First-principles data

1. interstitial oxygen in low-density amorphous InGaZnO4 (5.53 g/cm³), at a site where it rests at charge 0 as a peroxide ion, with O bonded to Zn at 2.06 Å, Ga at 2.23 Å, In at 2.43 Å, and O bonded to Zn at 2.03 Å, In at 2.19 Å: HSE (remark: a learned potential made the glass; not checked against measurements, and a related check on crystals missed; a single hole may be bound too weakly; one site in one model) effective correlation energy U_eff -0.02 eV
2. O_i defect in amorphous In-Ga-Zn oxide, cation ratio In:Ga:Zn = 3:1:1, site forming a peroxide in charge state 0, one O bonded to Ga (1.89 Å) and In (2.23 Å), the other to Zn (2.03 Å) and In (2.24 Å): HSE (remark: a learned potential made the glass; not checked against measurements, and a related check on crystals missed; a single hole may be bound too weakly; one site in one model) effective correlation energy U_eff -1.28 eV
3. Si vacancy near the interface of SiO2 on 4H-SiC(11-20), 4-fold C-coordinated site in 4H-SiC, 3.8 Å away from interface 2: HSE (remark: one site in one model; the defect moves or rebonds away from this site; this method missed its lab check) effective correlation energy U for defect charge q = +1 0.78 eV, effective correlation energy U for defect charge q = 0 0.03 eV, effective correlation energy U for defect charge q = -1 0.23 eV
4. V_N near the Al0.25Ga0.75N/GaN(0001) interface, with the Al0.25Ga0.75N pseudomorphic, GaN (0001) Ga-face against Al0.25Ga0.75N, interface 1, 6.0 Å into Al0.25Ga0.75N, site bonded to 1 Al + 3 Ga: HSE (remark: one site in one model; this method missed its lab check) effective correlation energy U for defect charge q = +2 -0.22 eV, effective correlation energy U for defect charge q = +1 2.75 eV, effective correlation energy U for defect charge q = 0 0.16 eV
5. amorphous indium zinc oxide (2:1 In:Zn) with one O replaced by N, at an O site with original Zn–O bonds of 2.07 and 2.10 Å and In–O bonds of 2.17 and 2.32 Å: HISS (remark: a learned potential made the glass; not checked against measurements, and a related check on crystals missed; a single hole may be bound too weakly; one site in one model) effective correlation energy U_eff 0.08 eV